Simulation summary

an O vacancy near the interface of orthorhombic Hf0.5Zr0.5O2(100) on amorphous SiO2 (4.4 Å deep in the a-SiO2 layer measured from interface 1, bonded to 2 Si) was studied in r2SCAN (remark: one site in one model; shallow levels aren't counted), where its stable charge state with the Fermi level at the VBM of orthorhombic Hf0.5Zr0.5O2 equals 2 e and its favored charge state at EF = EC of orthorhombic Hf0.5Zr0.5O2 equals 0.00 e.